- MoO2Cl2 adsorbed on hydroxylated tetragonal SrTiO3(001), SrO-ended, with 3.3 OH that bridge two Sr and 3.3 lattice OH per nm², coverage 0.83 per nm², intact: ωB97M-V//r2SCAN+rVV10 (remark: not checked against measurements; the real surface's reconstruction is left out; the surface is metastable, as it has a lower form; at best metastable, as a reacted form is lower in r2SCAN+rVV10) adsorbate binding energy E$_{b}$ (more negative = stronger binding) -3.36 eV
- MoOCl$_{4}$ adsorbed on the clean m-HfO$_{2}$(-111) surface, intact molecule, surface coverage 0.76 nm^-2: RPA+rSE@PBEsol//r2SCAN+rVV10 (remark: not checked against measurements) adsorbate binding energy E$_{b}$ (more negative = stronger binding) -3.13 eV
- OH on GaN(0001) with a 3/4-monolayer H termination on surface Ga (25% of top Ga uncapped), intact molecule, surface coverage 0.95 nm^-2: rev-vdW-DF2//r2SCAN+rVV10 (remark: not checked against measurements; a self-trapped state could be lower; the gap nearly closes, so it's sensitive to the cell and method; the slab has an unscreened polarization field; at best metastable, as a reacted form is lower in r2SCAN+rVV10; a bond of the surface opens) adsorbate binding energy E$_{b}$ (more negative = stronger binding) -2.23 eV
- Cl/NbSi$_{2}$(10-12) (adatom, Si-terminated surface, preadsorbed F at 13.7 nm⁻²), cell cross-section 1.53 nm^2: r2SCAN+rVV10//rev-vdW-DF2 (remark: the same calculation in rev-vdW-DF2 missed its lab check on clean surfaces; the surface itself rearranges; may include a further rebuilding of the surface) adsorption energy ΔE$_{ads}$ (exothermic negative) -3.43 eV, weakening of adsorption relative to the clean surface (positive if weaker) 0.38 eV
- adsorbed atomic N on an α-cristobalite SiO$_{2}$(101) slab with 4.9 OCH$_{3}$ groups per nm², surface concentration 0.61E14 cm-2: HSE06-D3//r2SCAN+rVV10 (remark: not checked against measurements; at best metastable, as a reacted form is lower in r2SCAN+rVV10) adsorbate binding energy E$_{b}$ (more negative = stronger binding) -0.06 eV, E$_{ads}$ (vs. ½ N$_{2}$) 4.85 eV
- N$_{2}$/wz-ZnO(10-10) (clean), intact molecule, surface coverage 0.75 nm^-2: RPBE-D3//r2SCAN+rVV10 adsorbate binding energy E$_{b}$ (more negative = stronger binding) -0.19 eV
- Zr(NEtMe)4 adsorbed on bare In0.5Ga0.5As(110), intact molecule, surface coverage 0.51 nm^-2: rev-vdW-DF2//r2SCAN+rVV10 (remark: the same calculation in r2SCAN+rVV10 missed its lab check; the alloy is an ordered stand-in) adsorbate binding energy E$_{b}$ (more negative = stronger binding) -1.52 eV
- Zr(NMe2)4 adsorbed on fluorinated bixbyite In2O3(111), with 3.4 bridging F per nm², intact molecule, surface coverage 0.56 nm^-2: ωB97M-V//r2SCAN+rVV10 (remark: not checked against measurements; a bond of the surface opens) adsorbate binding energy E$_{b}$ (more negative = stronger binding) -3.30 eV
- C$_{2}$H$_{6}$ on Ir(100): RPBE//rev-vdW-DF2 (remark: the same calculation in rev-vdW-DF2 missed its lab check) adsorption energy ΔE$_{ads}$ (exothermic negative) 0.21 eV, formation energy (reference species: CH$_{4}$(g), H$_{2}$(g)) 1.04 eV
- RhCl(PF3)2 adsorbed on the Rh(211) surface precovered with 7.9 × 10^14 O atoms/cm², cell cross-section 1.78 nm^2: optB88-vdW//rev-vdW-DF2 (remark: the same calculation in rev-vdW-DF2 missed its lab check on clean surfaces; the surface itself rearranges; the layer rearranges into a higher form than its reference, and a lower one may exist; it may split as it lands) adsorption energy ΔE$_{ads}$ (exothermic negative) -2.69 eV
- SiH3N(CH3)2 adsorbed on Ni-terminated δ-Ni2Si(100) (axes b < a < c) precovered with 5.7 Cl per nm², 1.05 nm² cell: RPBE//rev-vdW-DF2 (remark: the same calculation in rev-vdW-DF2 missed its lab check on clean surfaces; the layer rearranges into a higher form than its reference, and a lower one may exist; it may split as it lands) adsorption energy ΔE$_{ads}$ (exothermic negative) -0.55 eV
- CH$_{3}$CH$_{2}$OH adsorbed on Mo(110) with an Cl precoverage of 8.0 nm⁻², cell cross-section 1.12 nm^2: r2SCAN+rVV10//rev-vdW-DF2 (remark: the same calculation in rev-vdW-DF2 missed its lab check on clean surfaces) adsorption energy ΔE$_{ads}$ (exothermic negative) -0.60 eV, weakening of adsorption relative to the clean surface (positive if weaker) 0.47 eV
- Zn(C$_{2}$H$_{5}$)$_{2}$ adsorbate on Ru(0001) with a preadsorbed Me-amd density of 3.1 nm⁻², 1.59 nm² cell, Me-amd: N,N'-dimethylacetamidinate: RPBE//rev-vdW-DF2 (remark: the same calculation in rev-vdW-DF2 missed its lab check on clean surfaces) adsorption energy ΔE$_{ads}$ (exothermic negative) 1.85 eV
- SiH2I2 adsorbed on Ni/Si-terminated NiSi(111) precovered with 1.9 acac per nm², 1.54 nm² cell, acac: acetylacetonate: optB88-vdW//rev-vdW-DF2 (remark: the same calculation in rev-vdW-DF2 missed its lab check on clean surfaces) adsorption energy ΔE$_{ads}$ (exothermic negative) -0.81 eV
- HBr on zinc-blende ZnS(110) with one H$_{2}$S per top Zn, two thirds molecular and one third as SH + H, intact molecule, surface coverage 0.82 nm^-2: rev-vdW-DF2//r2SCAN+rVV10 (remark: not checked against measurements; at best metastable, as a reacted form is lower in r2SCAN+rVV10) adsorbate binding energy E$_{b}$ (more negative = stronger binding) -0.36 eV
- SF6 adsorbed on bare Si0.5Ge0.5(100), with buckled dimers (p(2×2)), coverage 0.82 per nm², intact: ωB97M-V//r2SCAN+rVV10 (remark: the same calculation in r2SCAN+rVV10 missed its lab check; one random arrangement of the alloy; at best metastable, as a reacted form is lower in r2SCAN+rVV10) adsorbate binding energy E$_{b}$ (more negative = stronger binding) -0.30 eV